Simulation summary

Crystal  Symmetry  Theory  Average of the 12 shortest interatomic distances from the In site [angstrom]
InLaAu2Zn2  C2/m  r2SCAN meta-GGA  3.019